Calculated properties

+2 charged peroxide defect (self-trapped holes) in melt-quenched amorphous InGaZnO₄ (3 K/ps), on atoms within a few Å of an O site at the top of the valence band, originally bonded to Ga at 1.86 Å, Zn at 1.88 Å, In at 2.10 Å, Zn at 2.15 Å; HISS (remark: a learned potential made the glass; not checked against measurements, and a related check on crystals missed; a single hole may be bound too weakly; one site in one model); effective U of the defect -1.42 eV